Simulation summary

With DFT-r2SCAN, we obtain for an H atom (neighbours Ga at 1.58 Å (which has 3 O), In at 2.20 Å (5 O); nearest O at 2.54 and 2.65 Å; H at 2.15 Å) at an O vacancy holding two H (charge 0; as two H on metals; the missing O was bonded to 2 In and 2 Ga; nearest metals Ga at 2.0 Å, Ga at 2.0 Å, In at 2.6 Å, In at 2.6 Å and Ga at 3.5 Å) in In-Ga-O in the amorphous phase (In:Ga at. ratio 2:1) (remark: such values missed their lab check, which had only other elements; a learned potential made the glass) a ²H quadrupolar coupling constant (C_Q) of 0.080 MHz and an electric-field-gradient (EFG) asymmetry η of 0.11.
Calculations on interstitial Cl in amorphous In-Zn-O with an In/Zn atomic ratio of 2/1 (averaged across sites) with DD-PBE0 + transition-state theory with r2SCAN prefactors (remark: a learned potential made the glass; not checked against measurements; a lower hop is often missed; one hop doesn't show how mobile it is) yield a log10 ν for the lowest-barrier Cl move to another site, ν in s⁻¹, q = -1, at 100 °C of -5.9, a log10 ν for the lowest-barrier Cl move to another site, ν in s⁻¹, q = -1, at 250 °C of -0.6 and a log10 ν for the lowest-barrier Cl move to another site, ν in s⁻¹, q = -1, at 400 °C of 2.4.
Calculations on the reaction GeCl2(g) + H* → GeHCl2* (insertion in a surface bond) at a surface Sn atom next to Ge on H-covered Ge(001)-2×1 (2.56 nm² cell) with transition-state theory on HSE06-D3(BJ)//r2SCAN+rVV10 (remark: not checked against measurements) yield a log10 of the number of barrier crossings per second per free site from the gas at 1 Torr, 300 °C of -0.3, a log10 of the number of barrier crossings per second per free site from the gas at 1 Torr, 400 °C of 0.0, a log10 of the number of barrier crossings per second per free site from the gas at 1 Torr, 500 °C of 0.2, a base-10 logarithm of the rate constant (s⁻¹) at 300 °C, with the adsorbed state as the initial state of 3.6, a base-10 logarithm of the rate constant (s⁻¹) at 400 °C, with the adsorbed state as the initial state of 5.0 and a base-10 logarithm of the rate constant (s⁻¹) at 500 °C, with the adsorbed state as the initial state of 6.0.
With HISS, we obtain for interstitial H near the polar-face SiO2/4H-SiC interfaces, model 3 (2.3 Å into the 4H-SiC from interface 2, the C face, (000-1), of 4H-SiC against SiO2, bonded to 1 C at charge +1, bonded to 3 Si at charge -1) (remark: one site in one model; its depth differs with its charge; the same calculation in HSE06 missed its lab check) a (+1/-1) charge transition level above the VBM of 4H-SiC of 2.46 eV.
With DFT-r2SCAN, we obtain for a Ga atom (bonded to 4 O; 3.84 Å from the defect) at an O vacancy (charge +2; the missing O was bonded to 2 In and 2 Zn; nearest metals Zn at 2.2 Å, In at 2.2 Å, Zn at 2.6 Å, In at 2.6 Å and Ga at 3.3 Å) in amorphous indium gallium zinc oxide with an atomic ratio of In:Ga:Zn = 5:1:6 (remark: not checked against measurements; a learned potential made the glass; without the cell's charged background, about 0.2 eV higher per unit of positive charge; with the core hole its sign may differ) an initial-state Ga 1s binding energy relative to the average for gallium in the defect-free film of 0.20 eV and an initial-state Ga 1s core-level shift (CLS) from the same atom's binding energy in the pristine structure of 0.23 eV.
With RPBE//r2SCAN+rVV10, we obtain for the reaction O-H* + ZnEt2 → O-ZnEt* + C2H6 (first ligand exchange) on amorphous HfO2 with 6.7×10¹⁴ OH/cm² (lateral cell area of 1.19 nm²) (remark: r2SCAN+rVV10 missed its lab check on barriers; one patch of a glass that a learned potential made) an Ea from the adsorbed state of 0.23 eV, an apparent activation energy (TS relative to the separated reactants) of 0.83 eV, a reverse barrier from the adsorbed products of 1.64 eV and an overall barrier height, largest energy difference between any state and a later, higher one, counting desorption of 0.83 eV.
Calculations on a Zn atom (bonded to 4 O; 3.02 Å from the defect) at interstitial H (charge -1; as a hydroxyl; nearest metals Zn at 2.4 Å, In at 2.5 Å, Zn at 2.6 Å, Zn at 3.0 Å and In at 3.0 Å) in amorphous indium gallium zinc oxide with an atomic ratio of In:Ga:Zn = 2:1:2 with DFT-r2SCAN (remark: not checked against measurements; a learned potential made the glass; it may ionize in a larger cell; metals trap two of the electrons, and in HSE06 such forms are almost never as stable as charge +1; includes a lasting rearrangement of the glass; without the cell's charged background, about 0.2 eV higher per unit of positive charge; with the core hole its sign may differ) yield an initial-state Zn 1s binding energy relative to the average for zinc in the defect-free film of 0.00 eV and an initial-state Zn 1s core-level shift (CLS) from the same atom's binding energy in the pristine structure of 0.12 eV.
Calculations on an N vacancy near the interface of Si3N4 on the polar faces of GaN (1.8 Å into the amorphous Si3N4 from interface 2, the N face, (000-1), of GaN against Si3N4, at a site bonded to 3 Si, Fermi level at the VBM of GaN, against N2 molecules) with HISS (remark: one site in one model; not checked against measurements) yield an E_f (q = +3) of -2.71 eV, an E_f (q = +2) of -1.39 eV, an E_f (q = +1) of 0.73 eV, an E_f (q = 0) of 4.15 eV and an E_f (q = -1) of 5.99 eV.
Calculations on a silver-on-indium substitution (Ag_In) in ordered In0.25Al0.75P (P-43m, no. 215) (atomically ordered alloy) with DD-RSH-CAM yield an upper limit of the stable charge-state range of 1 e and a lowest value of q among the stable charge states of -2 e.
With ωB97M-V//ωB97X-D3(BJ), we obtain for the gas-phase ligand exchange MoO2(acac)2 + SiH2Cl2 → MoO2(acac)Cl + SiH2ClOC(CH3)(CHC(CH3)(O)) (acac: acetylacetonate) a quantum tunnelling correction factor at 100 °C from the Eckart model for the highest transition state of 1, a quantum tunnelling correction factor at 200 °C from the Eckart model for the highest transition state of 1, a quantum tunnelling correction factor at 300 °C from the Eckart model for the highest transition state of 1 and a quantum tunnelling correction factor at 400 °C from the Eckart model for the highest transition state of 1.
With HSE06 on r2SCAN geometries, we obtain for a single interstitial Ir atom in a-InGaZnO4 (-1 charge state, Fermi level at the middle of the gap, averaged over supercells using the most stable site in each) (remark: not checked against measurements; a learned potential made the glass; charge or spin leaves the guest in some cells; an electronic state is unsure) a solution energy relative to a free Ir atom of -2.21 eV.
Calculations on a Ga atom (bonded to 4 O; 3.54 Å from the defect) at an O vacancy holding one H (charge -1; as H on metal; the missing O was bonded to 2 In and 2 Zn; nearest metals Zn at 1.7 Å, Zn at 1.9 Å, In at 2.4 Å, Zn at 2.5 Å and Ga at 3.2 Å) in amorphous indium gallium zinc oxide with an atomic ratio of In:Ga:Zn = 3:1:1 with DFT-r2SCAN (remark: not checked against measurements; a learned potential made the glass; it may ionize in a larger cell; metals trap two of the electrons, and in HSE06 such forms are almost never as stable as charge +1; includes a lasting rearrangement of the glass; without the cell's charged background, about 0.2 eV higher per unit of positive charge; with the core hole its sign may differ) yield an initial-state Ga 1s binding energy relative to the average for gallium in the defect-free film of 0.08 eV and an initial-state Ga 1s core-level shift (CLS) from the same atom's binding energy in the pristine structure of 0.07 eV.
Calculations on a Zn atom (bonded to 4 O; 2.74 Å from the defect) at interstitial H (charge -1; as a hydroxyl; nearest metals Zn at 2.4 Å, Zn at 2.5 Å, Zn at 2.7 Å, Zn at 2.8 Å and Zn at 2.8 Å) in In-Zn-O in the amorphous phase (In:Zn at. ratio 1:5) with DFT-r2SCAN (remark: not checked against measurements; a learned potential made the glass; it may ionize in a larger cell; metals trap two of the electrons, and in HSE06 such forms are almost never as stable as charge +1; without the cell's charged background, about 0.2 eV higher per unit of positive charge; with the core hole its sign may differ) yield an initial-state Zn 1s binding energy relative to the average for zinc in the defect-free film of -0.19 eV and an initial-state Zn 1s core-level shift (CLS) from the same atom's binding energy in the pristine structure of -0.37 eV.
With RPBE, we obtain for silver at the Σ11 [1-10](113) symmetrical tilt grain boundary in body-centered cubic molybdenum (with 1.01 solute atoms per square nanometre) (remark: the same calculation in r2SCAN missed its lab check) a segregation energy at the most stable site, relative to the most stable site in bulk Mo (negative = bound) of -1.40 eV.
With r2SCAN+rVV10, we obtain for a Ge dangling bond (backed by two Si and one Ge) near the interface of SiO2 on relaxed Si0.25Ge0.75(001) (1.4 Å into the Si0.25Ge0.75 from interface 1, total charge 0, reaction: Ge• + HF → Ge-F + H) (remark: one path at one site in one model; not checked against measurements) a reaction energy for infinitely separated reactants and products of 1.17 eV.
With ωB97X-D3(BJ), we obtain for the encounter complex for gas-phase conversion of ReCl5 and Zn(C2H5)2 into Re(C2H5)Cl4 and Zn(C2H5)Cl by ligand exchange (triplet electronic state) an entropy difference ΔS vs. free reactants (298 K, 1 bar) of -168.9 J/(mol K), a q_Hirshfeld (first reactant fragment) of 0.17 e and an α minus β electron population on the first reactant's atoms of 1.98.
With B3LYP-D4/C-PCM with no outer waters, we obtain for the neutral complex [WO(C2O4)(OH)(H2O)2] in water (distorted octahedral, doublet, ligand bound by 2 carboxyl O; ligand, in any protonation state: oxalate) a highest vibrational wavenumber in the harmonic approximation of 3821 cm-1.
Calculations on the vacancy-sodium pair (V_Te–Na_Cd) in CdTe (net charge -1 e) with DFT-r2SCAN yield an average Bader charge of 2 Te atoms 5.4 Å from the defect center of -0.62 e.
With DFT-HSE06, we obtain for O on N's site next to Si on B's site in h-BN (P63/mmc) (at the measured lattice, charge +1, spin 1/2, about Cs symmetry, nucleus: N with 3 B at 1.45 to 1.46 Å, 2.91 Å from the atom with the most spin) a principal component of A(¹⁴N) with the smallest absolute value of 11.8 MHz, an intermediate-magnitude principal value of the ¹⁴N hyperfine tensor of 11.9 MHz, a principal ¹⁴N hyperfine coupling constant of largest magnitude of 27.3 MHz and a core-polarization contribution to the ¹⁴N isotropic hyperfine coupling constant of -4.72 MHz.
Calculations on orthorhombic antipolar Hf0.5Zr0.5O2 (space group No. 61, Pbca) containing beryllium on 3.12% of its cation sites and charge-balancing oxygen vacancies on 1.56% of its O sites (epitaxial constraint: polar phase (111), biaxial strain +2%, orientation of lowest energy for this phase, 1 SQS, Zr16Hf15BeO63) with r2SCAN+rVV10 (remark: not checked against measurements) yield a short lattice constant of the pseudocubic cell of 5.067 Å, an intermediate edge length of the pseudocubic cell of 5.117 Å and a max(apc, bpc, cpc) of 5.295 Å.
With r2SCAN+rVV10, we obtain for the reaction N-H* + N-Zr(NMe2)3* → (N)2Zr(NMe2)2* + HNMe2 (later ligand exchange; following N-H* + Zr(NMe2)4 → N-Zr(NMe2)3* + HNMe2; the grafted Zr is bonded to one NH and one NH2 of the surface) on β-Si3N4(0001) (NH2: 6.0/nm², NH: 6.0/nm²) (lateral cell size 1.50 nm²) (remark: charges from the smooth valence density) an atoms-in-molecules (Bader) charge on the reacting hydrogen in the activated complex of 0.48 e and an atoms-in-molecules (Bader) charge on the reacting zirconium in the activated complex of 2.42 e.
Calculations on a bismuth-on-silicon substitution (Bi_Si) in sinoite (Si2N2O) (charge 0, spin 1/2, about C1 symmetry, nucleus: Bi with 1 O at 2.10 Å and 3 N at 2.10 to 2.12 Å, part of the defect, 2.1 Å from the atom with the most spin) with r2SCAN on HSE06 geometries yield a spin-up minus spin-down electron count in the atom's Voronoi cell of 0.216 electrons.
With RPBE//r2SCAN+rVV10, we obtain for the reaction AsH3(g) + Cl* → AsH2* + HCl(g) (exchange with a surface group; the molecule's H atom bonds to the surface group's Cl atom, and the rest of the molecule stays on the surface) at a surface Ga atom on (110)-oriented GaP surface, otherwise free of adsorbates (one P neighbour carrying H, 1.25 nm² slab cell) (remark: not checked against measurements) a reactant Ead (negative for exothermic adsorption) of -0.25 eV, an overall reaction energy ΔE (isolated reactants → isolated products) of 0.86 eV, a reaction energy ΔE from non-interacting reactants to adsorbed products, desorption not included of 0.88 eV and an energy of desorption of the volatile reaction product of -0.02 eV.
Calculations on gaseous Hf(EtCp)(NMe2)3 (name: tris(dimethylamido)(ethylcyclopentadienyl)hafnium) with binary-encounter-Bethe (BEB) theory on G0W0 levels//ωB97X-D3(BJ) (remark: not checked against measurements) yield a rate coefficient for ionization by electron impact (Maxwell–Boltzmann distribution, k_BT_e = 2 eV) of 2.4e-15 m³/s, a rate coefficient for ionization by electron impact (Maxwell–Boltzmann distribution, k_BT_e = 3 eV) of 1.5e-14 m³/s, a rate coefficient for ionization by electron impact (Maxwell–Boltzmann distribution, k_BT_e = 5 eV) of 7.9e-14 m³/s and a rate coefficient for ionization by electron impact (Maxwell–Boltzmann distribution, k_BT_e = 10 eV) of 3.7e-13 m³/s.
Calculations on gaseous Rh(allyl)(CO)2 (name: (allyl)dicarbonylrhodium) with binary-encounter-Bethe (BEB) theory on Hartree-Fock orbitals with an ωB97M-V threshold (remark: not checked against measurements) yield a total electron-impact ionization cross section at 8 eV of 0.00319 Å², a total electron-impact ionization cross section at 10 eV of 0.353 Å², a total electron-impact ionization cross section at 12 eV of 1.15 Å², a total electron-impact ionization cross section at 15 eV of 2.72 Å² and a total electron-impact ionization cross section at 20 eV of 5.84 Å².
With DFT-r2SCAN, we obtain for a silicon-on-nitrogen substitution (Si_N) in VN (P-6m2, no. 187) (element-rich limits at μi = μi(pure element) or where a vacancy formation energy reaches zero, other compounds neglected) (remark: not checked against measurements) a defect formation energy of dissolved Si, V-rich chemical potentials, bulk Si reference of 4.31 eV and a defect formation energy of dissolved Si, N-rich chemical potentials, bulk Si reference of 7.02 eV.
Calculations on an unsupported (101) thin film of I41/amd anatase TiO2 with a thickness of 6 metal-atom layers (2x1 cell, bare film, Si-doped at 1 Ti sites, cell area 39 Å², dopants at the surface cation sites) with r2SCAN+rVV10 (remark: this method missed its lab check) yield a segregation energy, E(Si at this site) − E(Si at slab center) of 0.047 eV per Si.
With DFT-HSE06, we obtain for the scandium-lithium pair (Sc_Mg–Li_Mg) in MgO (charge-state-specific ground-state geometry) (remark: the supercell may bias an open shell's anisotropy; a charge isn't stable at this strain; not checked against measurements) a defect level E(+1/0) − Ev, hydrostatic strain with ΔV/V₀ = -1.5% of -0.005 eV, a defect level (+1/0) above Ev with -2% biaxial strain in the (001) plane, in the energetically preferred orientation of -0.065 eV, a (+1/0) charge transition level above the VBM at -1% strain under uniaxial stress along [110], most favorable defect orientation of -0.020 eV and a (+1/0) charge transition level above the VBM at +1% strain under uniaxial stress along [110], most favorable defect orientation of -0.006 eV.
With DFT-HSE06, we obtain for the aluminum-aluminum pair (Al_Y–Al_Y) in bixbyite Y2O3 (charge +1, spin 1/2, on the Y site with 6 O at a mean 2.28 Å and the Y site with 6 O at a mean 2.28 Å, about C1 symmetry, nucleus: Y with 6 O at 2.22 to 2.38 Å, 4.68 Å from the atom with the most spin) (remark: a lower, rearranged state exists) a spin-up minus spin-down electron count in the atom's Voronoi cell of 0.003 electrons, a p contribution to the site's PAW-sphere spin magnetisation of 0.004 electrons, an integrated d spin density inside the atomic PAW sphere of 0.002 electrons and a f-orbital spin population in the atom's PAW sphere of 0.001 electrons.
With RPBE on r2SCAN+rVV10 geometries, we obtain for (100)-oriented t-Hf0.5Zr0.5O2 (P42/nmc) between two iridium (110) electrodes shorted together (8 cation planes thick, ordered alloy, clamped to the polar phase's lattice, pseudocubic indices, fourfold axis in the plane along the polar phase's long axis, fcc Ir strained to fit the film, abrupt single-domain model) (remark: the same calculation in HSE06 missed its lab check) an electron injection barrier (average of top and bottom contacts) of 1.75 eV and a ΦBp (mean of top and bottom interfaces) of 2.61 eV.
Calculations on an O atom (neighbours Zn at 1.93 Å (which has 4 O), Zn at 1.94 Å (4 O), Zn at 1.96 Å (4 O), Zn at 2.05 Å (5 O); 2.56 Å from the defect) at an O vacancy (charge 0; the missing O was bonded to 1 Ga and 3 Zn; nearest metals Ga at 1.4 Å, Zn at 1.6 Å, Zn at 2.2 Å, Zn at 2.3 Å and Zn at 3.2 Å) in Ga-Zn-O in the amorphous phase (Ga:Zn at. ratio 1:2) (broadening of 1 eV, energy axis shifted so the ZnO peak matches experiment) with r2SCAN with half a core hole (remark: not checked against measurements; a learned potential made the glass) yield an oxygen K-edge photoabsorption cross section at peak 1 of 2 of 1.10 Mb and an O K-edge absorption cross section at the 2nd of 2 peaks of 0.59 Mb.
Calculations on an O atom (bonded to 3 In and 1 Zn; 3.38 Å from the defect) at an O vacancy holding one H (charge +1; as H on metal; the missing O was bonded to 2 In and 2 Zn; nearest metals Zn at 1.9 Å, Zn at 2.0 Å, In at 2.2 Å, In at 2.4 Å and Ga at 3.3 Å) in amorphous In-Ga-Zn oxide (In:Ga:Zn = 5:1:3) with DFT-r2SCAN (remark: such values missed their lab check; a learned potential made the glass) yield a C_Q(¹⁷O) of 2.34 MHz and an electric-field-gradient (EFG) asymmetry η of 0.48.